First-principles data

phosphorus interstitial in the subsurface region of Ru(10-11), energetically most favourable site 2.15–4.3 Å into the slab, at 1.5 P atoms per square nanometre / BEEF-vdW on rescaled rev-vdW-DF2 geometries (remark: the same calculation in rev-vdW-DF2 missed its lab check on pure metals; metastable, as a structure with a displaced host atom lies over 1 eV lower) / phosphorus absorption energy (gas reference: PH3 minus 3/2 H2, negative for exothermic uptake) 2.55 eV / energy relative to adsorbed P 5.31 eV
gaseous ZnEt2(NHMe2), name: (dimethylamine)diethylzinc / binary-encounter-Bethe (BEB) theory on G0W0 levels//ωB97X-D3(BJ) (remark: not checked against measurements) / electron-impact ionization rate constant (Maxwellian EEDF, Te = 2 eV) 8e-16 m³/s / electron-impact ionization rate constant (Maxwellian EEDF, Te = 3 eV) 5.6e-15 m³/s / electron-impact ionization rate constant (Maxwellian EEDF, Te = 5 eV) 3.3e-14 m³/s / electron-impact ionization rate constant (Maxwellian EEDF, Te = 10 eV) 1.7e-13 m³/s
bare Ir(111), O atom (bonded to C and Ti) of intact adsorbed Ti(OiPr)4, coverage 0.63 per nm² / r²SCAN on r²SCAN+rVV10 geometries (remark: a charge-transfer final state, so the main line may lie higher) / QTAIM charge of O in the presence of the core hole, including the hole's charge -0.71 e / increase in the adsorbate's Bader electron population with the core hole (an overestimate of the charge transfer) 0.69
amorphous HfO2 surface model (OH coverage = 6.7 nm⁻²), band of the bend of OH bonded to two Hf (the 4th highest in wavenumber of 5 such; one mode per cell) at the reacting site after the step O-H* + O-HfCl3* → (O)2HfCl2* + HCl (earlier: HfCl4 binds at O-H and loses Cl as HCl), supercell cross-section 1.2 nm² / PBEsol (remark: not checked against measurements; one small patch, and a learned potential made the glass; the product may have lower forms) / IR band intensity per simulation cell (electric field along the surface normal) 7.6 km/mol
amorphous In-Ga-Zn oxide (In:Ga:Zn = 3:1:1), O atom (bonded to 4 In; 2.84 Å from the defect) at an O vacancy with one H 2.8 Å away (charge -1; as H on metal; the missing O was bonded to 3 In; the metals nearest to the vacant site are In at 1.6 Å, In at 1.8 Å, In at 2.3 Å, In at 3.2 Å and Ga at 3.6 Å) / r2SCAN (remark: such values missed their lab check; a learned potential made the glass; it may ionize in a larger cell; metals trap two of the electrons, and in HSE06 such forms are almost never as stable as charge +1) / ¹⁷O NMR quadrupolar coupling parameter C_Q 2.11 MHz / electric-field-gradient (EFG) asymmetry η 0.49
rutile stannic oxide, tantalum atom occupying a tin lattice site next to a zinc atom occupying a tin lattice site (Ta(Sn)–Zn(Sn)), charge 0, spin 1/2, about Cs symmetry, nucleus: Zn with 5 O at 2.01 to 2.27 Å, part of the defect, 2.27 Å from the atom with the most spin / HSE06 / ⁶⁷Zn electric quadrupole coupling e²qQ/h 18.9 MHz / EFG asymmetry (Vxx − Vyy)/Vzz 0.50 / net unpaired spin inside the atomic Voronoi polyhedron -0.004 electrons / integrated s spin density inside the atomic PAW sphere -0.001 electrons / site-projected net spin of p character (PAW sphere) -0.002 electrons
Ge4SeS3 in P-1, carbon atom occupying a germanium lattice site (C(Ge)), ordered alloy, 2i site coordinated by 2 S and 1 Se, mean distance 2.47 Å / G₀W₀@r²SCAN + r²SCAN+rVV10 relaxation energies (remark: a charge may not be stable; not converged with the cell's size; not checked against measurements) / (+2/+1) thermodynamic transition level above the valence band edge 0.43 eV / (+1/0) thermodynamic transition level above the valence band edge 0.86 eV
Sb3 cluster on Pt(111), most stable horizontal arrangement / r²SCAN+rVV10 (remark: the program warned about an electronic state) / shortest Sb-Sb bond length in the cluster 3.63 Å / shortest distance to a surface Pt atom 2.53 Å / net atomic charge summed over the cluster, Bader method 2.15 e / sum of the Hirshfeld spin moments of the cluster atoms 0.0 μ_B / metal–support adhesion energy of the whole cluster, with the free cluster held in its adsorbed shape (positive if bound) 12.70 eV
clean GaAs(110), Al atom (bonded to 2 C and Cl, and to As of the surface) of intact adsorbed AlMe2Cl, coverage 0.74 × 10¹⁴ cm⁻² / PBEsol ΔSCF on r²SCAN+rVV10 geometries (remark: not checked against measurements) / Al 2p3/2 core-electron binding energy shift (ΔCEBE) relative to Al attached to 2 C and Cl in an isolated (CH3)2AlCl molecule -2.35 eV
C dangling bond (backed by three Si, a C adatom over a second-layer C) with added OH near the interface of SiO2 on the polar faces of 4H-SiC, 0.4 Å inside the amorphous SiO2 layer from interface 1, which it forms with the Si face ((0001)) of 4H-SiC / HSE06 (remark: one site in one model; the defect moves or rebonds away from this site; its depth differs with its charge) / total spin magnetic moment (q = +2) 0.00 μ_B
the gas-phase dissociation SnCl4(NH3) → SnCl4 + NH3 / CCSD(T)//ωB97X-D3(BJ) (remark: not checked against measurements) / BDE(0 K) 0.59 eV
SiH2F* → SiHF* + H* elementary reaction on Si-terminated ZrSi2 ((021) facet, axes c < a < b) / optB88-vdW//rev-vdW-DF2 (remark: not checked against measurements) / reaction energy relative to isolated adsorbed species, without coadsorbate interactions -0.20 eV